When the (100) surface of LaRu₂Si₂N (space group I4/mmm, #139) (4.1 Å thick) is calculated with SCAN+rVV10 (remark: doubtful: it includes the strain energy of another functional's geometry), the surface energy is 2.15 J/m2.
We ran HSE06 on the (001) surface of CaPt4Ge2 (space group P42/mnm) (7.9 Å film) (remark: doubtful: it includes the strain energy of another functional's geometry) and found that its surface energy is 1.46 J/m2.
We ran LDA on the (0001) surface of ScIr2Ga4 (space group R-3m) (6.9 Å film) (remark: doubtful: it includes the strain energy of another functional's geometry) and found that its surface energy is 1.60 J/m2.
We ran HSE03 on the (001) surface of Sc2TiO5 (space group Cmcm) (10.0 Å film) (remark: doubtful: it includes the strain energy of another functional's geometry) and found that its surface energy is 1.00 J/m2.
We ran r²SCAN+D4 on the (112̄0) surface of Sb₄Te₃ (space group R3̄m, #166) (10.8 Å thick) (remark: doubtful: it includes the strain energy of another functional's geometry) and found that its surface energy is 0.54 J/m2.
We ran PET-OMat-S (machine-learned potential) on the (112̄0) surface of barium calcium sulfide BaCaS₂ (space group P6₃/mmc, #194) (10.4 Å thick) and found that its surface energy is 0.61 J/m2.
We ran PBEsol on the (110) surface of tantalum ruthenium germanide TaRu₃Ge₂ (space group P4/mmm, #123) (8.5 Å thick) and found that its surface energy is 1.80 J/m2.
When the (101̄0) surface of W-Ni compound WNi₃ (space group P6₃/mmc, #194) (8.7 Å thick) is calculated with vdW-DF-cx (remark: doubtful: it includes the strain energy of another functional's geometry), the surface energy is 2.69 J/m2.
When the (110) surface of tin telluride SnTe₃ (space group P4/mmm, #123) (15.7 Å thick) is calculated with LDA (remark: doubtful), the surface energy is 0.26 J/m2.
We ran MACE-MPA-0 (machine-learned potential) on the (110) surface of manganese rhodium cobalt silicide MnRhCoSi (space group F4̄3m, #216) (8.1 Å thick) and found that its surface energy is 1.80 J/m2.
When the (110) surface of Hf-Zr-Mo-Zn compound HfZrMoZn (space group F4̄3m, #216) (4.7 Å thick) is calculated with PET-OMAD-S (machine-learned potential), the surface energy is 1.84 J/m2.
We ran WC on the (110) surface of Mo-Pt-Ag compound MoPt₂Ag (space group P4/mmm, #123) (7.9 Å thick) (remark: doubtful: it includes the strain energy of another functional's geometry) and found that its surface energy is 2.46 J/m2.
We ran PET-OMat-S (machine-learned potential) on the (010) surface of PbSnSSe (space group Cm) (6.3 Å film) and found that its surface energy is 0.38 J/m2.
When the (112̄0) surface of Ca-La-Pd-Ga compound CaLaPd₄Ga₂ (space group P6̄m2, #187) (4.4 Å thick) is calculated with r2SCAN, the surface energy is 1.05 J/m2.
When the (101̄0) surface of hcp barium (7.5 Å thick) is calculated with MACE-MPA-0 (machine-learned potential), the surface energy is 0.25 J/m2.
When the (110) surface of Mg-Rh-Zn compound Mg₄Rh₅Zn (space group P4/mmm, #123) (8.7 Å thick) is calculated with PBEsol, the surface energy is 1.74 J/m2.
When the (100) surface of Sr-Pt-Zn compound Sr₂PtZn (space group P2₁/m, #11) (5.8 Å thick) is calculated with N12 (remark: doubtful: it includes the strain energy of another functional's geometry), the surface energy is 0.52 J/m2.
We ran MACE-MPA-0 (machine-learned potential) on the (001) surface of Ni-Al compound Ni₄Al (space group Imma, #74) (11.9 Å thick) and found that its surface energy is 2.53 J/m2.
When the (010) surface of In₂AlNP₂ (space group Imm2, #44) (9.8 Å thick) is calculated with HSE06, the surface energy is 0.84 J/m2.
When the (100) surface of Sc-Zr-In compound ScZr₂In₃ (space group Cmmm, #65) (4.4 Å thick) is calculated with HSE06 (remark: doubtful: it includes the strain energy of another functional's geometry), the surface energy is 1.27 J/m2.
We ran r²SCAN+rVV10 on the (100) surface of sodium cobalt oxide Na₃CoO₂ (space group P4₂/mnm, #136) (13.9 Å thick) (remark: doubtful: it includes the strain energy of another functional's geometry) and found that its surface energy is 0.57 J/m2.
We ran optB88-vdW on the (100) surface of YIrPtSi2 (space group P4/nmm) (6.1 Å film) (remark: doubtful: it includes the strain energy of another functional's geometry) and found that its surface energy is 1.88 J/m2.
When the (100) surface of copper ruthenium oxide Cu₂Ru₃O₈ (space group C2/m, #12) (4.7 Å thick) is calculated with PBEsol+SOC (remark: doubtful: it includes the strain energy of another functional's geometry), the surface energy is 0.36 J/m2.
When the (110) surface of Ta-Ru-Al compound Ta₃Ru₄Al (space group P4/mmm, #123) (8.6 Å thick) is calculated with PBEsol, the surface energy is 2.55 J/m2.